First-principles data

HISS gives O vacancy in the vicinity of the a-InGaZnO4/a-SiO2 interface (0.7 Å into the amorphous InGaZnO4 from interface 2) (remark: one site in one model; shallow levels aren't counted; a lower structure may be missing) a stable charge across the gap of amorphous InGaZnO4 of 2 e.
DFT-r2SCAN gives Ga substituting for Al near the a-Al2O3/a-InGaZnO4 interface (1.8 Å into the amorphous Al2O3 from interface 1, at a site bonded to 4 O) (remark: one site in one model; shallow levels aren't counted) a stable charge across the gap of amorphous InGaZnO4 of 0.00 e.